Computed values

Calculations on Nb$_{2}$PS$_{2}$ [P6$_{3}$/mmc, No. 194] with r2SCAN+rVV10 yield a mass density of 5.27 g/cc, a formation energy with respect to competing phases of 49 meV per atom, a cohesive energy of 5.82 eV per atom and a total DOS at the Fermi energy of 0.58 per eV per atom.
Calculations on Zn$_{3}$BeTe$_{4}$ [R3m, No. 160] with r2SCAN+rVV10 yield a mass density of 5.56 g/cc, a formation energy with respect to competing phases of 20 meV per atom and a cohesive energy of 2.86 eV per atom.
Calculations on BaCa$_{8}$La$_{2}$Y$_{2}$Hf$_{16}$Cu$_{6}$Te$_{12}$Se [P4/mmm, No. 123] with r2SCAN yield a mass density of 7.63 g/cc, a cohesive energy of 5.00 eV per atom and a total DOS at the Fermi energy of 0.334 per eV per atom.
With r2SCAN+rVV10, we obtain for PtIn2Te2Se2 [P3m1] a mass density of 6.91 g/cc, a formation energy with respect to competing phases of 21 meV per atom and a cohesive energy of 3.64 eV per atom.
With r2SCAN, we obtain for Re$_{3}$B$_{4}$ [Cmcm, No. 63] a mass density of 14.41 g/cc, a formation energy with respect to competing phases of 33 meV per atom, a cohesive energy of 7.14 eV per atom and a total DOS at the Fermi energy of 0.21 per eV per atom.
Calculations on Mn$_{2}$Co$_{2}$NiSb$_{2}$ [Pmn2$_{1}$, No. 31] with r2SCAN yield a mass density of 8.46 g/cc, a cohesive energy of 3.89 eV per atom and a total DOS at the Fermi energy of 0.228 per eV per atom.
Calculations on Sn2Nb2O7 [Pc] with r2SCAN yield a mass density of 5.61 g/cc, a formation energy with respect to competing phases of 91 meV per atom and a cohesive energy of 5.85 eV per atom.
Calculations on SrTi$_{2}$O$_{5}$ [Pbam, No. 55] with r2SCAN yield a mass density of 4.37 g/cc and a cohesive energy of 6.57 eV per atom.